Calculated properties

With r2SCAN, we obtain for Si dangling bond back-bonded to one Ge, one O and one Si near the interface of HfO₂/SiO₂ on Si₀.₇₅Ge₀.₂₅(001) pseudomorphically strained to Si (0.6 Å into the Si0.75Ge0.25 from interface 1, the upper (001) face of Si0.75Ge0.25 against SiO2, total charge +1, reaction: Si-H + H on an anion → bare Si + H2) (remark: one path at one site in one model; the same calculation in HSE06 missed its lab check) a transition-state energy relative to an isolated neutral dangling bond, gas-phase H₂ and a hole at the valence-band maximum of Si₀.₇₅Ge₀.₂₅ of 0.33 eV and an E_final − [E(isolated DB⁰) + E(H₂, gas) + E(h⁺ at Si₀.₇₅Ge₀.₂₅ VBM)] of 0.03 eV.